Simulation summary

Within optB88-vdW, Hf4TiN5 in R-3m is found to have an electronic density of states near the Fermi level (within about 0.2 eV) of 0.342 states/eV per atom.